DFT results

VMoCo6 in P-6m2 was studied in r2SCAN, where its Re ε_r at 633 nm wavelength equals 1.7 and its imaginary permittivity ε″ at 633 nm equals 64. Within r2SCAN, LaNiAu2 in Cmcm is found to have an elastic constant C11 of 153 GPa, an elastic constant C12 of 86.4 GPa, an elastic constant C13 of 102 GPa, an elastic constant C22 of 149 GPa, an elastic constant C23 of 80.5 GPa and an elastic constant C33 of 160 GPa. Within r2SCAN, alpha-sodium alanate is found to have an effective mass of holes in the a–b plane of 2.6 m_0 and a m_h* along c of 4.8 m_0. Co2SnP in Pmmn was studied in r2SCAN, where its bulk modulus B_0 equals 164 GPa. Within HSE06, Ba2P2O7 in Amm2 is found to have a calculated min. direct gap of 6.35 eV and a calculated band gap with SOC of 6.35 eV. Within r2SCAN, Y2CuZn2 in C2/m is found to have an elastic shear modulus of 26.3 GPa, an elastic modulus (E) of 70.3 GPa, a negative ratio of transverse to axial strain of 0.34, a theoretical density of 6.02 g/cm3, a K of 71.2 GPa and a universal elastic anisotropy (A_U) of 0.57. Within r2SCAN, CsBa2Ni2H11 in I4/mmm is found to have a volume per atom of 14 A^3/atom. Within r2SCAN, CaAu8Zn4 in I4/mmm is found to have an average atomic basin volume of calcium from Bader analysis of 13.2 Å³, an average atomic basin volume of gold from Bader analysis of 20.9 Å³ and an average atomic basin volume of zinc from Bader analysis of 11.6 Å³. Within r2SCAN, TaMn2FeC in P4/mmm is found to have a volume magnetization μ_0M of 0.064 T and a spin polarization of the density of states at the Fermi level of -35 %. Within r2SCAN, Rh7Pt3 in C2/m is found to have a density of electronic states at ε_F of 1.50 per eV per atom. Within r2SCAN+U, double perovskite La2NiIrO6 is found to have a valence-band effective DOS at 300 K of 1.7e+20 per cm³, a valence-band separation E_v1 − E_v2 within the VBM spin channel of 0.00 eV and an energy spacing ΔE between the α- and β-spin valence-band tops of 0.19 eV. MnPt5 in P4/mmm was studied in r2SCAN, where its density of states at the Fermi level with spin-orbit coupling equals 1.09 per eV per atom and its cohesive energy including spin-orbit coupling equals 5.09 eV per atom. Within r2SCAN+rVV10, In2GaAlSe6 in C2/c is found to have a m_e* (16° from a*) of 0.29 m_0, an effective mass m_n* for electrons 16° away from the c axis of 0.31 m_0 and a m_e* along b of 0.34 m_0. CrRh6Cu in P4/mmm was studied in r2SCAN (remark: metallic, and in good metals electrons carry most of the heat), where its Pugh ratio (K/G) equals 1.93, its speed of longitudinal sound waves equals 5.99 km/s, its transverse speed of sound equals 3.32 km/s, its mean sound velocity v_m equals 3.70 km/s, its T_D equals 463 K and its minimum lattice thermal conductivity κ_min equals 1.2 W/(m K). Within r2SCAN+rVV10, KAg2PuCl6 in R-3 is found to have a volume per atom of 28 A^3/atom. Within r2SCAN, MgCuGa in P-62m is found to have a ħω_p (intraband, unscreened) of 6.21 eV, a minimum unscreened plasma energy over polarizations of 5.77 eV, a lowest plasmon energy of 13.65 eV, a negative of the ratio of the real to the imaginary part of the permittivity at 633 nm of 0.41, a solar-weighted absorptance of an optically thick sample of 26 % and a visible light transmittance of a 10 nm film of 17 %. Within r2SCAN+U, Ca2FeAsO6 in P4mm is found to have a Pugh ratio (K/G) of 1.98, a speed of longitudinal sound waves of 6.30 km/s, a transverse speed of sound of 3.46 km/s, a mean sound velocity v_m of 3.85 km/s, a T_D of 501 K and a minimum lattice thermal conductivity κ_min of 1.4 W/(m K). Cs3KMn2Br9 in P-3m1 was studied in r2SCAN+U+rVV10, where its d_NN(Mn–Br) equals 2.55 angstrom, its d_NN(K–Br) equals 3.03 angstrom and its d_NN(Cs–Br) equals 3.79 angstrom. Within r2SCAN shifted to the HSE06 gap, PbTbCuSe3 in Pnma is found to have a n (E ∥ a, λ = 589 nm) of 3.47, a refractive index n_b at 589 nm of 3.69 and a refractive index n_c at 589 nm of 3.44. Within r2SCAN+rVV10, La3AlSe2 in Immm is found to have a reflectivity at 450 nm of 29 %, a reflectivity at 550 nm of 36 %, a reflectivity at 633 nm of 41 % and a reflectivity at 650 nm of 42 %. Within r2SCAN, NbNi3Au2 in Cmmm is found to have a principal component of the electric field gradient at the niobium site of 2.12 ×10²¹ V/m², a (V_xx − V_yy)/V_zz at the Nb site of 0.35, a magnitude of e²qQ/h at the Nb site of 16.4 MHz and a highest NQR transition frequency for Nb of 2.71 MHz. Within r2SCAN, Y2Mn3FeGe4 in P-4m2 is found to have an average atomic basin volume of yttrium from Bader analysis of 15.9 Å³, an average atomic basin volume of manganese from Bader analysis of 13.9 Å³, an average atomic basin volume of iron from Bader analysis of 14.4 Å³ and an average atomic basin volume of germanium from Bader analysis of 22.1 Å³. MnNi3Ge2 in P6_3/mmc was studied in r2SCAN, where its d_NN(Ni–Ge) equals 2.33 angstrom and its d_NN(Mn–Ni) equals 2.66 angstrom. K2UCl5 in Pnma was studied in r2SCAN+U, where its CBM effective mass equals 17.00 m_0.